First-principles data

Compound  Symmetry  Case  Theory  Remark  Formation enthalpy [eV]
calcium palladium gallium phosphide Ca2Pd7GaP3  No. 119  neutral vacancy on the Pd sublattice (V_{Pd}) (site 3 of 4), 26-atom cell, from the pure elements  GGA-PBEsol  -  1.46
Mg2Zn4S3Se3  No. 8  neutral vacancy on the Zn sublattice (V_{Zn}) (site 4 of 4), 24-atom cell, from the pure elements  MACE-MPA-0 (machine-learned potential)  -  3.28
scandium zirconium gallium nitride Sc2ZrGaN  No. 123  neutral interstitial Zr (Zr_{i}), 30-atom cell, from the pure elements  GGA-PBEsol  -  4.15
lanthanum iron ruthenium germanide LaFeRuGe2  No. 119  neutral C at an interstitial site (C_{i}), 25-atom cell, from the pure elements  SOGGA  doubtful: it includes the strain energy of another functional's geometry  1.07
Sn2GeSi9  P1  neutral Ge-on-Si antisite (site 6 of 9), 24-atom cell, from the pure elements  r²SCAN  -  -0.02
LaRuCoB2  I-4m2  neutral Co-on-Ru antisite, 25-atom cell, from the pure elements  r²SCAN  -  0.36
Pd-Au-Zn compound Pd5Au2Zn2  No. 12  neutral vacancy on the Pd sublattice (V_{Pd}) (next to 3 Au, 6 Pd and 3 Zn), 36-atom cell, from the pure elements  GGA-PBEsol  -  1.42
barium molybdenum oxide Ba2MoO4  No. 139  neutral vacancy on the Mo sublattice (V_{Mo}), 35-atom cell, from the pure elements  HSE  doubtful: it includes the strain energy of another functional's geometry  0.19
zirconium titanium niobium nitride Zr2Ti3NbN6  No. 25  neutral vacancy on the N sublattice (V_{N}) (site 6 of 6), 48-atom cell, from the pure elements  GGA-PBEsol  -  2.46
ordered GaP0.75As0.25  No. 17  neutral vacancy on the Ga sublattice (V_{Ga}) (next to 1 As and 3 P), 32-atom cell, from the pure elements  PET-OMat-S (machine-learned potential)  -  3.77
yttrium osmium silicide YOs2Si2  No. 139  neutral vacancy on the Si sublattice (V_{Si}), 25-atom cell, from the pure elements  r2SCAN+SOC  doubtful: it includes the strain energy of another functional's geometry  4.60
ordered In0.125Ga0.25Al0.625N  No. 25  neutral vacancy on the Al sublattice (V_{Al}) (site 4 of 4), 32-atom cell, from the pure elements  PET-MAD-S 1.6 (machine-learned potential)  -  8.04
Pt-Cu-Al compound PtCuAl6  No. 47  neutral vacancy on the Cu sublattice (V_{Cu}), 32-atom cell, from the pure elements  MS2  doubtful: it includes the strain energy of another functional's geometry  0.79
ordered Sn0.2Ge0.8S0.4Se0.6  No. 160  neutral vacancy on the Ge sublattice (V_{Ge}) (site 2 of 4), 40-atom cell, from the pure elements  r²SCAN  doubtful: it relaxed to a cell whose proportions differ from the given one's by over 8%  0.25
ordered In1.5Al0.5O3  No. 187  neutral antisite Al on the In sublattice (Al_{In}) (5-fold site), 30-atom cell, from the pure elements  r²SCAN  doubtful  -4.58
sodium indium germanide NaInGe  No. 216  neutral vacancy on the In sublattice (V_{In}), 24-atom cell, from the pure elements  MACE-MPA-0 (machine-learned potential)  -  1.40
chromium titanium niobium nitride CrTi2NbN4  No. 160  neutral vacancy on the N sublattice (V_{N}) (next to 6 Ti), 32-atom cell, from the pure elements  GGA-PBEsol  -  2.77
MgCd5S2Te4  P1  neutral Mg-on-Cd antisite (site 3 of 5), 24-atom cell, from the pure elements  HSE  doubtful: it includes the strain energy of another functional's geometry  -1.08
Ga6N3P2As  No. 6  neutral vacancy on the N sublattice (V_{N}) (site 1 of 3), 24-atom cell, from the pure elements  r2SCAN+D3(BJ)  -  2.62
Y-Ru-Pt-Ga compound Y2RuPt3Ga4  No. 115  neutral antisite Ru on the Pt sublattice (Ru_{Pt}) (5-fold site), 40-atom cell, from the pure elements  r2SCAN+SOC  doubtful: it includes the strain energy of another functional's geometry  1.66
Au3Ag2  P4/m  neutral Ag interstitial, 30-atom cell, Au-rich  r2SCAN+SOC  doubtful: it includes the strain energy of another functional's geometry  3.52
ordered Ta7W0.5Mo0.5  No. 123  neutral H at an interstitial site (H_{i}), 32-atom cell, from the pure elements  GGA-PBEsol  -  -0.47
Mo-Pd compound Mo3Pd13  No. 38  neutral antisite Pd on the Mo sublattice (Pd_{Mo}) (next to 1 Mo and 11 Pd), 32-atom cell, Mo-rich  rVV10  doubtful: it includes the strain energy of another functional's geometry  -0.02
magnesium vanadium aluminum carbide MgV4AlC2  No. 187  neutral vacancy on the C sublattice (v_{C}), 32-atom cell, from the pure elements  r²SCAN  -  2.99